Computed values

Calculations on PrBiO3 (space group Pnma) with r2SCAN yield an electronic dielectric constant of 4.91, a lowest Γ-point optical vibrational wavenumber of 52 1/cm, a highest zone-centre vibrational frequency including the LO shift of 609 1/cm and an average frequency ω_avg of the polar lattice vibrations of 100 1/cm.

With phonons alone in r²SCAN, at 300 K, we obtain for zirconium disilicide (ZrSi2) (space group Cmcm) an electron mean free path at 300 K of 15.0 nm.

Calculations on ScZrSi2 (space group Amm2) with isotropic Eliashberg theory in PBEsol yield a superconducting transition temperature from isotropic Eliashberg theory of 0.0 K.

With a calculation of effective masses (r²SCAN on HSE06+D3's structure, without spin-orbit coupling), we obtain for TlAgS (space group Pnma) a ⟨m_h*⟩ of 0.68 m_0, a conduction-band density of states effective mass of 0.60 m_0, a minimum directional electron effective mass of 0.22 m_0, a maximum directional electron effective mass of 0.53 m_0, an energy separation to the next conduction band at the CBM of 0.74 eV and a hole density-of-states effective mass of 1.32 m_0.